Simulation summary

crystal & system & theory & remark & result \\
\hline
amorphous Al$_2$O$_3$ with 7.2 OH per 100 Å² of surface & bis(ethylbenzene)molybdenum adsorbed on a full inhibitor layer of aniline (bound by aniline + OH* → C6H6N* + H2O; 4.5 per nm²), less one molecule per cell,, 1.11 nm² of surface per supercell & transition-state theory on r2SCAN+rVV10 & not checked against measurements; one patch of a glass that a learned potential made; the slab has a lower form; with estimated vibrations & Arrhenius activation energy of molecular desorption (250 °C) 0.77 eV; log10 of the prefactor of molecular desorption in s⁻¹ (250 °C) 18.4; log10 of the rate constant of molecular desorption in s⁻¹ (150 °C) 9.2; log10 of the rate constant of molecular desorption in s⁻¹ (250 °C) 11.0; log10 of the rate constant of molecular desorption in s⁻¹ (350 °C) 12.2 \\
RhCl(CO)$_2$* + O* → RhCl(CO)* + CO$_2$* over Rh(111) at an O precoverage of 6.0 per nm² & slab area 1.01 × 10⁻¹⁴ cm² per cell & RPBE//rev-vdW-DF2 & the layer rearranges into a higher form than its reference, and a lower one may exist; the barrier may be too low, as DFT didn't follow the whole path; the clean surface's value is doubtful & energy of the transition state less that on the clean surface, both relative to the gas 1.49 eV \\
Si-H scission by OH⁻ (aq., Si(GeH$_3$)F$_2$-H cluster for SiGe) & 3 added explicit waters, c(etchant) = 1 mol/L, along the associative path & B3LYP-D4/C-PCM & this method missed its lab check; another path, with a much lower barrier, may be taken instead & Gibbs energy rise at 25 °C (between the two points that set ωB97M-V's barrier) 81.8 kJ/mol \\
O vacancy with added H near the amorphous Al$_2$O$_3$/amorphous InGa$_3$Zn$_2$O$_8$ interface & z = 0.7 Å into amorphous Al$_2$O$_3$, with z = 0 at interface 1 & HSE06 & one site in one model; a lower structure may be missing; the passivant doesn't stay bonded at the defect; includes a wider rearrangement of the stack; not checked against measurements & passivation reaction energy (negative if exothermic) exchanging atoms with H2 molecules (Fermi level at mid-gap of amorphous InGa3Zn2O8) -2.30 eV \\